Simulation summary

Within optB88-vdW//r2SCAN+rVV10, H2O adsorbed on a full inhibitor layer of aniline (bound by aniline → C6H6N* + ½ H2; 4.5 per nm²) on bare TiN(100) surface (1.78 nm² cell) (remark: r2SCAN+rVV10 missed its lab check on layers' densities and losses) is found to have an adsorption energy of the intact molecule, negative when bound of -1.17 eV. Within HSE06 on r2SCAN geometries, an In atom (neighbours O at 2.02, 2.05, 2.12 and 2.15 Å; nearest metal Zn at 3.14 Å; 3.97 Å from the defect) at an O vacancy holding one H (charge 0; as H on metal; the missing O was bonded to 2 Ga and 1 Zn; nearest metals Ga at 1.9 Å, Zn at 2.5 Å, Ga at 2.7 Å, Zn at 3.1 Å and Zn at 3.2 Å) in a-InGaZnO (In:Ga:Zn = 1:1:2) (remark: a learned potential made the glass; this form is never the stable one in HSE06) is found to have a Ns↑ − Ns↓ in the atom's PAW sphere of 0.002 electrons, a spin-up minus spin-down p occupancy of the atom's PAW sphere of 0.001 electrons and a local d spin magnetization in the PAW sphere of 0.000 electrons. Within transition-state theory on optB88-vdW//r2SCAN+rVV10 (no better than guessing on published processes), the initial uptake of tetrakis(tert-butoxo)hafnium after the inhibitor pyridine (100 Pa; a full layer wherever it stays) on bare Cu(111) versus amorphous HfO2 with 6.7 OH per nm² (precursor at 10 Pa) (remark: r2SCAN+rVV10 missed its lab check on sticking probabilities; first steps on ideal surfaces, not a film's selectivity; one patch of a glass that a learned potential made; this approach missed its lab check on selectivity; uptake on Cu(111) is rough) is found to have an orders of magnitude by which uptake on Cu(111) is faster than on HfO2 at 150 °C of -0.5. Within PBE0-D3(BJ)/SMD//B3LYP-D4, Si(CH3)2(OH)–OH + HF2⁻(aq) (Si–O cleavage, low-k SiCOH cluster model) (3 further explicit waters, etchant at 1 mol/L, an alternative to the lowest path found, associative path) (remark: this method missed its lab check) is found to have a Gibbs free energy of activation ΔG‡ at 25 °C for the greatest climb from the reactants or any previously reached minimum of 71.8 kJ mol⁻¹. SiO2 (space group P3121) (α-quartz structure, in compression along [10-10], other stresses relaxed) was studied in r2SCAN, where its relative volume change at 12% compressive strain equals -9.2 %, its relative volume change at 14% compressive strain equals -10.6 %, its relative volume change at 16% compressive strain equals -11.9 %, its relative volume change at 18% compressive strain equals -13.2 %, its relative volume change at 20% compressive strain equals -14.2 % and its relative volume change at 22% compressive strain equals -14.6 %. Within rev-vdW-DF2//r2SCAN+rVV10, the etch step (*Ge)2(*SiH)GeH + Br(g) → (*Ge)2(*SiH)Ge• + HBr(g) (Br• taking H) on H/Si0.5Ge0.5(100)-(2×1) at a coverage of one H on each dimer atom (1.22 nm² cell) (remark: r2SCAN+rVV10 missed its lab check on barriers; no saddle was found; one random arrangement of the alloy; semilocal DFT tends to lower or remove radicals' barriers) is found to have an overall activation energy (maximum energy rise from any state to any later state, desorption included) of 0.30 eV. Within binary-encounter-Bethe (BEB) theory on Hartree-Fock orbitals with an ωB97M-V threshold, gaseous InH2(NEt2) (name: (diethylamido)dihydridoindium) (remark: not checked against measurements) is found to have a total ionisation cross section σ_ion for 8 eV electrons of 0.0545 Å², a total ionisation cross section σ_ion for 10 eV electrons of 0.479 Å², a total ionisation cross section σ_ion for 12 eV electrons of 1.07 Å², a total ionisation cross section σ_ion for 15 eV electrons of 2.71 Å², a total ionisation cross section σ_ion for 20 eV electrons of 6.54 Å² and a total ionisation cross section σ_ion for 30 eV electrons of 12.1 Å². Within LC-ωPBE-D3(BJ)/SMD//B3LYP-D4, the cleavage of the In–Sb bond by HF in water for the InCl2(H2O)-SbH2 cluster model of InSb (3 further explicit waters, etchant at 1 mol/L, a path on which the metal first binds the new group) (remark: this method missed its lab check; the change with temperature is unreliable; the metal has fewer neighbors than in many solids, so may react far more easily than its film; the metal may hold too few waters; ωB97M-V's barriers on metals are below measured ones) is found to have a per-bond log10 TST rate (rate in s⁻¹) for 1 M etchant at T = 80 °C of -0.7. Within r2SCAN+rVV10, a T-phase (P42/nmc) HfO2 (112) film with 8 layers of metal ions and vacuum on both sides (indexed on a 3.6 × 3.6 × 5.2 Å cell, with 4 H2O taken up on each face per 36 Å² cell) (remark: not checked against measurements; it may have no barrier to the lower form; only metastable) is found to have an average metal–oxygen bond distance for surface O bonded to 3 cations of 2.06 Å, a ⟨q_Bader⟩ of surface O_3c of -1.31 e, a ⟨dM–OH⟩ for 1-coordinate surface OH of 2.01 Å, an average Bader charge on surface OH species coordinated to 1 metal atom of -0.67 e, a mean d(M–OH) for surface OH bonded to 2 cations of 2.16 Å and a ⟨q_Bader⟩ of μ_2-OH at the surface of -0.69 e. Within r2SCAN+rVV10, the reaction O-[C4H12NSi]* + MoCl5 → O-MoCl4* + [C4H12NSi]Cl at a full inhibitor layer of bis(dimethylamino)dimethylsilane (bound by SiMe2(NMe2)2 + H* → SiC4H12N* + C2H7N; 1.4 per nm²), less one molecule per cell, on OH-covered Cu2O(100) (5.6 bridging OH per nm²), a model for native Cu oxide (1.43 nm² cell) (remark: not checked against measurements) is found to have an energy of the transition state with respect to the separated reactants of -0.35 eV, an activation barrier from the adsorbed state of 2.63 eV, a reaction energy to the adsorbed products, relative to the separated reactants of -1.56 eV and an E(separated products) − E(separated reactants) of -1.62 eV. Within PBEsol, a Zr substitutional on Ni (ZrNi) in cubic nickel monoaluminide (space group Pm-3m) (remark: not checked against measurements; may not be converged with the cell's size) is found to have an E_f − E_f,min for Zr sites, Ni-rich limit bounded by zero native defect formation energy of 2.86 eV, an E_f − E_f,min for Zr sites, Al-rich limit bounded by zero native defect formation energy of 0.87 eV and a defect formation energy relative to the lowest-energy Zr site, with chemical potentials halfway between their extremes of 1.87 eV. an As dangling bond (backed by one As, one Ga and one In) with added H near the interface of Al2O3 on As-terminated In0.5Ga0.5As(001) (0.9 Å into the In0.5Ga0.5As from interface 1, the upper As-terminated (001) face of In0.5Ga0.5As against Al2O3) was studied in HSE06 (remark: one site in one model; a lower structure may be missing; not checked against measurements), where its E_pass (vs. H2 molecules, EF at In0.5Ga0.5As midgap, exothermic if negative) equals -0.46 eV. Within a collision-limit estimate on ωB97M(2)//PBE0-D3(BJ), the gas-phase reaction ZnMe(NHMe) → ZnMe + NHMe (remark: not checked against measurements) is found to have a log10 k∞ (s⁻¹), upper bound, 200 °C of -18.4, a log10 k∞ (s⁻¹), upper bound, 300 °C of -12.1 and a log10 k∞ (s⁻¹), upper bound, 400 °C of -7.6. Si-doped InAs (F-43m, 5.6×10²⁰ cm⁻³, 3.12% of As sites substituted) (periodic array of neutral dopants, at the undoped r2SCAN+rVV10 lattice, no spin-orbit coupling) was studied in r2SCAN (remark: the same calculation in HSE06 missed its lab check), where its increase in the optical absorption threshold energy equals 0.395 eV, its hole conductivity effective mass equals 0.471 m_e and its intraband plasma frequency equals 1.28 eV. The initial uptake of MoO2Cl2 after the inhibitor (dimethylamino)trimethylsilane (100 Pa; a layer with a one-molecule gap in each cell wherever it stays) on bare (001) face of TiSi2 in the C54 structure versus a-HfO2 with an areal OH density of 6.7 nm⁻² (precursor at 10 Pa) was studied in transition-state theory on optB88-vdW//r2SCAN+rVV10 (no better than guessing on published processes) (remark: r2SCAN+rVV10 missed its lab check on sticking probabilities; first steps on ideal surfaces, not a film's selectivity; one patch of a glass that a learned potential made; the slab has a lower form; this approach missed its lab check on selectivity), where its orders of magnitude in uptake-rate ratio, TiSi2(001) over HfO2, at 250 °C equals 0.0. An In atom (bonded to 4 O; 3.39 Å from the defect) at interstitial H (charge -1; as H on metal; nearest metals Zn at 1.7 Å, In at 1.8 Å, Zn at 2.9 Å, In at 3.2 Å and Ga at 3.3 Å) in reduced-density amorphous InGaZnO4 (ρ = 4.75 g cm⁻³) was studied in r2SCAN (remark: not checked against measurements; a learned potential made the glass; usually not the lowest form at this charge; without the cell's charged background, about 0.2 eV higher per unit of positive charge; with the core hole its sign may differ), where its initial-state In 1s core-level binding energy shift relative to the In average in the defect-free film equals -0.29 eV and its initial-state In 1s core-level shift (CLS) from the same atom's binding energy in the pristine structure equals -0.21 eV. Within r2SCAN+rVV10, one Ne atom in hydrogenated amorphous silicon carbonitride (a-SiCN:H, 21 at.% H, Si46N32C26H28 cell) (at one cell's bottleneck, in a ring of 6 Si, 3 C and 3 N atoms, centred 0.69 Å from the nearest atom of the undisturbed glass, closest contact Ne to H 2.15 Å) (remark: not checked against measurements; the glass is a bond-switching model; bonds of the glass change) is found to have a permeation barrier (highest point on the lowest-barrier path through the glass, relative to the free gas) of 1.73 eV and a ΔZPE (permeation barrier) of 0.04 eV. Within r2SCAN+rVV10, a single Li atom on freestanding graphene containing a 21.8° tilt grain boundary composed of 5-7 rings (where it lands) (remark: this method missed its lab check) is found to have a vertical distance from the sheet midplane of 1.83 Å. the perovskite compound SrCeO3 (stress-free, space group Pnma, pseudocubic axes a ≤ b ≤ c) was studied in LDA (remark: not checked against measurements), where its average inter-octahedral bond angle at the shared anions equals 144.1 degrees and its maximum angular distortion of the unit cell from 90° equals 1.6 degrees. Within r2SCAN, a Ga atom (bonded to 5 O at 1.85 to 2.04 Å) (the lower in coupling of 2 such) in amorphous In-Ga-Zn oxide (In:Ga:Zn = 2:2:1) (defect-free, quenched sample 6) (remark: such values missed their lab check; a learned potential made the glass) is found to have a C_Q (e²qQ/h) of ⁷¹Ga of -20.3 MHz and a ηQ of 0.34. the gas-phase reaction RuF3 → RuF2 + F was studied in a collision-limit estimate on ωB97M-V//PBE0-D3(BJ) with Lindemann falloff (remark: not checked against measurements; spin-orbit coupling is treated only roughly), where its log10 of the upper limit to the rate constant in s⁻¹ at 300 °C in 100 Pa of N2 equals -15.5. Within r2SCAN-D4//PBE0-D3(BJ), the gas-phase reaction Rh(CH2CHCHCH2)Cp → RhCp + CH2CHCHCH2 (remark: not checked against measurements) is found to have an enthalpy of reaction at 298 K of 346.4 kJ mol⁻¹. Within r2SCAN+rVV10, non-polar orthorhombic (Pbcn) Hf0.75Zr0.25O2 with uncompensated vacancies on 3.12% of the O sites (stress-free, one quasi-random Hf24Zr8O62 cell) is found to have an effective coordination number of hafnium of 5.7, an average bond distance of Hf to its bonded neighbors of 2.080 Å, an effective coordination number of zirconium of 5.3, an average bond distance of Zr to its bonded neighbors of 2.096 Å, an effective coordination number of oxygen of 2.9 and an average bond distance of O to its bonded neighbors of 2.084 Å. Within a mean-field microkinetic model on optB88-vdW//rev-vdW-DF2 (worse than guessing on published processes), ABC-type thermal ALD of Mo on Mo(110) (A = Mo(C6H6)(CO)3, B = O2, C = CH3OH) (doses: 10 Pa for 2 s then 100 Pa for 10 s then 100 Pa for 10 s, with 5 s purges) (remark: this model missed its lab check; the model has no sink for the precursor's carbon, so any that stays limits growth; saturation is unsure, as dense layers rebuild the surface; no growth of Mo, with solid MoO2 favoured; that may be false, as this functional puts deposition too far uphill; the lack of growth may be false, as a ligand can't leave in the model) is found to have a net Mo loading per cycle at T = 100 °C of 0.00 atoms/nm².